compound & case & method & remark & Rh 3d5/2 XPS peak position on a Fermi-referenced binding-energy scale calibrated with one measured line [eV] & XPS chemical shift of Rh 3d5/2 from the substrate component [eV] & ΔBE_initial(Rh 3d5/2) vs. substrate peak [eV] & final-state contribution to the Rh 3d5/2 core-level shift relative to the substrate peak [eV] \\
\hline
pristine rhodium (111) substrate & surface Rh atom (bonded to 9 Rh, and to Cl and Ta of the adsorbate; 0.2 Å above the adsorbate-free surface's top heavy atom; one of 2 alike) beside intact adsorbed TaCl5, adsorption density 1.01 nm⁻² & r²SCAN ΔSCF on r²SCAN+rVV10 geometries & its lab check passed, but had no case like this & 307.03 & -0.19 & -0.31 & 0.12 \\